DFT results

Ir(111) under a methylated silica monolayer that faces it with 2 methyl groups and 2 hydroxyl groups per Si8O12 cell, low-k dielectric model by RPBE+D4 (remark: not checked against measurements; an idealized interface; its dispersion energy is unsure) -> work of adhesion 0.341 J/m²
coincidence interface of Rh(111) with Ti-terminated TiN(111), 16:13 supercell match, relative rotation 13.9°, with the strain (-0.4% and -0.4%) applied to TiN by r2SCAN (remark: this method missed its lab check; an idealized interface; its electronic or magnetic state is unsure) -> work of adhesion 5.56 J/m²
fcc Ir(111) / 4 atomic planes of CsCl-type NiAl(110) / fcc Ir(111) junction, listed from the bottom up, matched at 13:7:13 surface cells, strained by up to 1.8%, close-packed rows parallel, the two leads twinned by PBEsol (remark: the same calculation in r2SCAN missed its lab check; an idealized interface) -> work of adhesion (between the NiAl and the upper Ir) 4.47 J/m²
the fcc Rh(111) / 3 atomic planes of Ta-terminated rock-salt TaN(111) / fcc Rh(111) junction, listed from the bottom up, matched at 4:3:4 surface cells, strained by up to 0.1%, each crystal's close-packed rows turned from the last one's by 30° then 30°, the two leads twinned by PBEsol (remark: the same calculation in r2SCAN missed its lab check; an idealized interface) -> work of adhesion (between the TaN and the upper Rh) 6.14 J/m²